Computed values

Crystal  Symmetry  Theory  Barium electric field gradient (Vzz) [×10²¹ V/m²]  Quadrupole asymmetry parameter for barium  Ba NQCC (absolute value) [MHz]  max. NQR freq. (Ba) [MHz]
BaTi8O16  P-1  r2SCAN+U  7.25  0.91  41.3  23.4